We ran RPBE//rev-vdW-DF2 on MoF6 on the (321) surface of molybdenum precovered with 5.4 CH3 species per nm² (slab cell with a surface area of 1.11 nm²) (remark: the same calculation in rev-vdW-DF2 missed its lab check on clean surfaces; it may split as it lands) and found that its chemisorption or physisorption energy (negative if bound) is -1.65 eV.
When CH4 on the bare IrO2(110) surface (not dissociated, surface concentration 0.83E14 cm-2) is calculated with RPBE (remark: the same calculation in r2SCAN+rVV10 missed its lab check; the thin slab distorts), the E_slab+ads − E_slab − E_ads,free is -0.11 eV.
When SiCl4/C54-TiSi2(111) (Si termination, C6H6 precoverage 1.7 nm⁻²) (slab cell with a surface area of 1.82 nm²) is calculated with r²SCAN+rVV10//rev-vdW-DF2 (remark: the same calculation in rev-vdW-DF2 missed its lab check on clean surfaces), the chemisorption or physisorption energy (negative if bound) is -0.48 eV.
We ran rev-vdW-DF2//r²SCAN+rVV10 on C2H4 on the unhydroxylated, clean rutile TiO2(110) slab (not dissociated, surface concentration 0.87E14 cm-2) (remark: depends on the slab's thickness) and found that its E_slab+ads − E_slab − E_ads,free is -0.51 eV.
We ran r²SCAN+rVV10//rev-vdW-DF2 on Rh(CH2CHCH2)(CO)2 on the (211) surface of rhodium precovered with 7.5 CO species per nm² (slab cell with a surface area of 1.07 nm²) (remark: the same calculation in rev-vdW-DF2 missed its lab check on clean surfaces; the layer rearranges into a higher form than its reference, and a lower one may exist; the slab's lower magnetic state isn't used) and found that its chemisorption or physisorption energy (negative if bound) is -3.30 eV.
We ran r²SCAN+rVV10//rev-vdW-DF2 on Ir(hfac)(CO)2 adsorbed on Ir(211) precovered with 7.7 CO per nm² (1.82 nm² cell, hfac: hexafluoroacetylacetonate) (remark: the same calculation in rev-vdW-DF2 missed its lab check on clean surfaces; it may split as it lands) and found that its chemisorption or physisorption energy (negative if bound) is -2.22 eV.
When EtOH adsorbed on fluorinated α-Al2O3(0001), with 5.1 terminal F and 5.1 bridging F per nm² (not dissociated, surface concentration 0.73E14 cm-2) is calculated with RPBE-D3//r²SCAN+rVV10 (remark: not checked against measurements; a bond of the surface opens), the E_slab+ads − E_slab − E_ads,free is -1.34 eV.
When RuCl4 adsorbed on Al-terminated RuAl(100) precovered with 16.7 H per nm² (1.07 nm² cell) is calculated with rev-vdW-DF2 (remark: this method missed its lab check on clean surfaces; the layer rearranges into a higher form than its reference, and a lower one may exist; it may split as it lands), the chemisorption or physisorption energy (negative if bound) is -7.10 eV and the ΔΔE_ads vs. clean surface (positive = weaker binding) is -0.26 eV.
When SiH3CH3 adsorbed on silicon-terminated PtSi(011) (lattice axes b < a < c) with a precoverage of 7.6 F per nm² (slab cell with a surface area of 1.58 nm²) is calculated with optB88-vdW//rev-vdW-DF2 (remark: the same calculation in rev-vdW-DF2 missed its lab check on clean surfaces; the surface itself rearranges; the layer rearranges into a lower form than its reference; it may split as it lands; the layer has a lower arrangement that the search missed; may include a further rebuilding of the surface), the chemisorption or physisorption energy (negative if bound) is -0.56 eV.
When N2O* on dmbd-precovered Ru(0001) (1.3 dmbd/nm²) (1.59 nm² cell, dmbd: 2,3-dimethylbutadiene) is calculated with optB88-vdW//rev-vdW-DF2 (remark: the same calculation in rev-vdW-DF2 missed its lab check on clean surfaces), the chemisorption or physisorption energy (negative if bound) is -1.28 eV.
We ran r²SCAN+rVV10 on H2 on an otherwise clean Al(111) surface (not dissociated, surface concentration 0.91E14 cm-2) (remark: this method missed its lab check) and found that its E_slab+ads − E_slab − E_ads,free is -0.03 eV.
When COS on 1 ML H-capped Si(111) (one H atop each top Si) (not dissociated, surface concentration 0.87E14 cm-2) is calculated with HSE06-D3//r²SCAN+rVV10 (remark: not checked against measurements), the E_slab+ads − E_slab − E_ads,free is -0.23 eV.
We ran HSE06-D3//r²SCAN+rVV10 on InMe3 adsorbed on GaN(0001), with three Cl for every four top Ga atoms (not dissociated, surface concentration 0.95E14 cm-2) (remark: not checked against measurements; partly dissociated, with a bond stretched by over 18%; the slab has an unscreened polarization field; a bond of the surface opens) and found that its E_slab+ads − E_slab − E_ads,free is -1.32 eV.
When Si2H6 on CoSi2(111) with Si termination and an Cl precoverage of 9.9 per nm² (slab cell with a surface area of 1.12 nm²) is calculated with r²SCAN+rVV10//rev-vdW-DF2 (remark: the same calculation in rev-vdW-DF2 missed its lab check on clean surfaces; the surface itself rearranges; the layer has a lower arrangement that the search missed; may include a further rebuilding of the surface), the chemisorption or physisorption energy (negative if bound) is -0.27 eV and the ΔΔE_ads vs. clean surface (positive = weaker binding) is 0.07 eV.
We ran rev-vdW-DF2 on MoO2Cl2 on the bare TaC(100) surface (not dissociated, surface concentration 0.78E14 cm-2) (remark: the same calculation in r2SCAN+rVV10 missed its lab check) and found that its E_slab+ads − E_slab − E_ads,free is -4.91 eV.
When SiMe4 adsorbed on bare monoclinic HfO2(001) (not dissociated, surface concentration 0.95E14 cm-2) is calculated with RPBE-D3//r²SCAN+rVV10 (remark: not checked against measurements; the surface is metastable, as it has a lower form), the E_slab+ads − E_slab − E_ads,free is -0.50 eV.
We ran r²SCAN+rVV10//rev-vdW-DF2 on SiHCl3 adsorbed on the Si-terminated (111) face of NiSi2 after preadsorption of 1.7 PF3 species per nm² (slab cell with a surface area of 1.15 nm²) (remark: the same calculation in rev-vdW-DF2 missed its lab check on clean surfaces) and found that its chemisorption or physisorption energy (negative if bound) is -0.43 eV and its ΔΔE_ads vs. clean surface (positive = weaker binding) is -0.02 eV.
We ran rev-vdW-DF2 on adsorbed SiHCl3 on the Si-terminated (110) surface of Mo3Si at a preadsorbed Si coverage of 8.9 atoms nm⁻² (slab cell with a surface area of 1.35 nm²) (remark: this method missed its lab check on clean surfaces) and found that its chemisorption or physisorption energy (negative if bound) is -0.47 eV.
When acetylacetone (enol) adsorbed on amorphous Si3N4 with 4.3 F and 4.3 NH per nm² (not dissociated, surface concentration 0.86E14 cm-2) is calculated with ωB97M-V//r²SCAN+rVV10 (remark: not checked against measurements; one small patch, and a learned potential made the glass; the surface is metastable, as it has a lower form), the E_slab+ads − E_slab − E_ads,free is -0.90 eV.
When WCl5 on rutile SnO2(110) with a fluorinated surface of 4.7 terminal and 4.7 bridging F per nm² (not dissociated, surface concentration 0.78E14 cm-2) is calculated with rev-vdW-DF2//r²SCAN+rVV10 (remark: not checked against measurements; a self-trapped state could be lower; the gap nearly closes, so it's sensitive to the cell and method; depends on the slab's thickness), the E_slab+ads − E_slab − E_ads,free is -1.77 eV.
When TMCS adsorbed on a bare GaP(110) surface (not dissociated, surface concentration 0.80E14 cm-2) is calculated with rev-vdW-DF2//r²SCAN+rVV10 (remark: the same calculation in r2SCAN+rVV10 missed its lab check), the E_slab+ads − E_slab − E_ads,free is -0.56 eV.
We ran RPBE-D3//r²SCAN+rVV10 on ZrCl4 on 1 ML H-capped Ge(111) (one H atop each top Ge) (not dissociated, surface concentration 0.80E14 cm-2) (remark: not checked against measurements) and found that its E_slab+ads − E_slab − E_ads,free is -0.45 eV.
When SiMe3(NMe2) adsorbed on hydroxylated monoclinic ZrO2(001), with 7.5 bridging OH per nm² (not dissociated, surface concentration 0.93E14 cm-2) is calculated with HSE06-D3//r²SCAN+rVV10 (remark: not checked against measurements), the E_slab+ads − E_slab − E_ads,free is -1.06 eV.
When RhCl3/RhSi(011) (MnP-type, b < a < c setting, Si-terminated) with 20.2 Rh/nm² preadsorbed (slab cell with a surface area of 1.58 nm²) is calculated with r²SCAN+rVV10//rev-vdW-DF2 (remark: the same calculation in rev-vdW-DF2 missed its lab check on clean surfaces; an adsorbed state may be short-lived; it may split as it lands), the chemisorption or physisorption energy (negative if bound) is -6.79 eV.
We ran RPBE//rev-vdW-DF2 on Si3H8 adsorbed on a Co/Si-terminated CoSi(100) slab already carrying 0.6 iPr-dad per nm² (1.56 nm² cell, iPr-dad: 1,4-diisopropyl-1,4-diazabutadiene) (remark: the same calculation in rev-vdW-DF2 missed its lab check on clean surfaces; an adsorbate has partly split; an adsorbed state may be short-lived; it may split as it lands) and found that its chemisorption or physisorption energy (negative if bound) is -1.84 eV.
We ran RPBE//rev-vdW-DF2 on Ni(dmap)2 adsorbed on Al/Ni-terminated NiAl(110) precovered with 11.0 H per nm² (1.64 nm² cell, dmap: 1-dimethylamino-2-propoxide) (remark: the same calculation in rev-vdW-DF2 missed its lab check on clean surfaces) and found that its chemisorption or physisorption energy (negative if bound) is -0.06 eV and its ΔΔE_ads vs. clean surface (positive = weaker binding) is 0.23 eV.
When Cu(Me-amd) adsorbed on Al-terminated θ-CuAl2(001) precovered with 21.9 Cu per nm² (1.46 nm² cell, Me-amd: N,N'-dimethylacetamidinate) is calculated with RPBE//rev-vdW-DF2 (remark: the same calculation in rev-vdW-DF2 missed its lab check on clean surfaces; the surface itself rearranges; the layer rearranges into a lower form than its reference; an adsorbed state may be short-lived; the layer has a lower arrangement that the search missed; the layer is metastable), the chemisorption or physisorption energy (negative if bound) is -3.04 eV.
When atomic Br on Al-terminated Al3Ta(110) with 6.5 Al per nm² preadsorbed (slab cell with a surface area of 1.4 nm²) is calculated with RPBE//rev-vdW-DF2 (remark: the same calculation in rev-vdW-DF2 missed its lab check on clean surfaces), the chemisorption or physisorption energy (negative if bound) is -2.80 eV and the ΔΔE_ads vs. clean surface (positive = weaker binding) is 0.24 eV.
We ran RPBE-D3//r²SCAN+rVV10 on acetylacetone (enol) adsorbed on a free monolayer of MoSe2 (not dissociated, surface concentration 0.66E14 cm-2) (remark: not checked against measurements) and found that its E_slab+ads − E_slab − E_ads,free is -0.56 eV.
When CH3 adsorbed on Si-terminated tetragonal WSi2(112) precovered with 4.8 CH3 per nm² (slab cell with a surface area of 1.24 nm²) is calculated with optB88-vdW//rev-vdW-DF2 (remark: the same calculation in rev-vdW-DF2 missed its lab check on clean surfaces), the chemisorption or physisorption energy (negative if bound) is -1.61 eV and the ΔΔE_ads vs. clean surface (positive = weaker binding) is 1.27 eV.
We ran RPBE//rev-vdW-DF2 on SiHCl3 adsorbed on Si-terminated tetragonal MoSi2(112) precovered with 8.1 CO per nm² (1.24 nm² cell) (remark: the same calculation in rev-vdW-DF2 missed its lab check on clean surfaces; the surface itself rearranges; the layer rearranges into a lower form than its reference; an adsorbed state may be short-lived; the layer has a lower arrangement that the search missed; may include a further rebuilding of the surface) and found that its chemisorption or physisorption energy (negative if bound) is 0.19 eV and its ΔΔE_ads vs. clean surface (positive = weaker binding) is -0.03 eV.
We ran r²SCAN+rVV10//rev-vdW-DF2 on CO2 on Ni/Si-terminated NiSi(111) with 8.6 preadsorbed CO per nm² (slab cell with a surface area of 1.16 nm²) (remark: the same calculation in rev-vdW-DF2 missed its lab check on clean surfaces; the layer rearranges into a higher form than its reference, and a lower one may exist) and found that its chemisorption or physisorption energy (negative if bound) is -0.50 eV and its ΔΔE_ads vs. clean surface (positive = weaker binding) is 0.57 eV.